Computed values

## orthorhombic Hf1 N2 Ra1 (space group Pna21)
r2SCAN results
bulk modulus B: 83 GPa

## (130)-oriented monoclinic Bi1 O2 Rb1 surface (space group C2/c)
r2SCAN results
E_surf: 0.27 J m-2

## AgRh2Te4 (space group C2/m)
r2SCAN+rVV10 results
cell volume per atom: 23.6 Å³ per atom

## trigonal Bi2 Pt1 (space group P31m)
r2SCAN+rVV10 results
modulus of rigidity (G): 21 GPa
elastic modulus (E): 56 GPa

## Mg2Hg7Se2S7 (space group Imm2)
r2SCAN+rVV10 results
E_f: -0.52 eV/atom

## rhombohedral O9 Te4 (space group R-3)
r2SCAN+D4 results
calculated density: 5.92 g/cm³
energy above the convex hull of competing phases: -6 meV/atom
experiment: density 5.9 g/cm³ (single crystal)

## rhombohedral F1 N1 Pa1 (space group R-3m)
r2SCAN results
cell volume per atom: 14.5 Å³ per atom

## Li2Ni23O24 (space group P2/m)
r2SCANh results
calculated Eg: 3.85 eV